Formula & Space group & Case & Theory & Calculated electronic band gap [eV] \\
\hline
TeZr2 & Cmcm & - & r2SCAN+SOC & 0.0 \\
O2RbSm & R-3m & +1.5% uniaxial strain along [0001], other dimensions held & HSE & 0.0 \\
C14H10N4S4 & P-1 & at 1 GPa & PBEsol+D3(BJ) & 0.0 \\
FeNa2O4Tl & P2/m & - & r²SCAN & 1.2 \\